A Sb dopant on a N site (Sb_N) in hexagonal gallium nitride (charge +1, spin 1/2, about C1 symmetry, nucleus: Ga with 3 N at 1.89 to 1.91 Å and 1 Sb at 2.48 Å, 2.48 Å from the atom with the most spin) was studied in r²SCAN on HSE06 geometries (remark: the isotropic part lacks core polarization; in a test radical the isotropic part was over 25% off the all-electron value), where its A_iso(⁶⁹Ga) equals -71.1 MHz and its ⁶⁹Ga anisotropic hyperfine parameter b (A∥ = a + 2b) equals 40.8 MHz.